{"formula": "Ir₂FeSn", "sg": "Fm3̄m", "xc": "DFT (LDA)", "calculated energy gap [eV]": 0.0}
{"formula": "TiCu₃O₄", "sg": "P2/m", "case": "under 1.5 GPa", "xc": "SCAN", "net magnetization [μB per atom]": 0.1}
{"formula": "Ru₂NiAl₃", "sg": "Pmmm", "xc": "DFT-PBE", "ρ_calc [g/cm3]": 7.223, "avg. NN distance r_NN [Å]": 2.541, "lattice parameter a [Å]": 3.033, "unit-cell parameter b [Å]": 4.150, "c lattice constant [Å]": 12.48, "⟨d_NN⟩ (Ni site, 8-fold coordination) [Å]": 2.572}
{"formula": "Cd₃PbS₄", "sg": "Amm2", "xc": "DFT-PBEsol", "remark": "doubtful", "c lattice constant [Å]": 11.76}